NiCsI3 (space group P6_3/mmc) by r2SCAN+U+rVV10 -> principal component of the electric field gradient at the cesium site 3.46 ×10²¹ V/m², electric field gradient asymmetry η at the cesium nucleus 0.01, absolute value of eQV_zz/h at the cesium nucleus 0.287 MHz, highest-frequency Cs NQR line 0.061 MHz, principal component of the electric field gradient at the nickel site 0.43 ×10²¹ V/m², electric field gradient asymmetry η at the nickel nucleus 0.20
AlGa2Sc (space group P4/mmm) by DFT (r2SCAN) -> principal component of the electric field gradient at the scandium site -0.09 ×10²¹ V/m², electric field gradient asymmetry η at the scandium nucleus 0.00, absolute value of eQV_zz/h at the scandium nucleus 0.486 MHz, highest-frequency Sc NQR line 0.104 MHz, principal component of the electric field gradient at the gallium site 6.43 ×10²¹ V/m², electric field gradient asymmetry η at the gallium nucleus 0.53
AuSbSe (space group Pca2_1) by r2SCAN+rVV10 -> principal component of the electric field gradient at the antimony site 26.9 ×10²¹ V/m², electric field gradient asymmetry η at the antimony nucleus 0.47, absolute value of eQV_zz/h at the antimony nucleus 353 MHz, highest-frequency Sb NQR line 102 MHz, principal component of the electric field gradient at the selenium site -15.6 ×10²¹ V/m², electric field gradient asymmetry η at the selenium nucleus 0.63
Co6YGe6 (space group Immm) by DFT (r2SCAN) -> principal component of the electric field gradient at the yttrium site -3.77 ×10²¹ V/m², electric field gradient asymmetry η at the yttrium nucleus 0.20